A (0001) slab of trigonal V2Ag6C (vanadium silver carbide) (P-3m1) was studied in PET-MAD, where its adsorption energy of whole H2O by a learned potential, which relaxed the structures equals -0.26 eV. Within PET-MAD, a (111) slab of orthorhombic Pa2CuAu3 intermetallic (Fmmm) is found to have an adsorption energy of whole H2O by a learned potential, which relaxed the structures of -1.23 eV. A (100) slab of monoclinic La2TiO5 (lanthanum titanium oxide) (P2_1/c) was studied in PET-MAD, where its adsorption energy of whole H2O by a learned potential, which relaxed the structures equals -0.78 eV.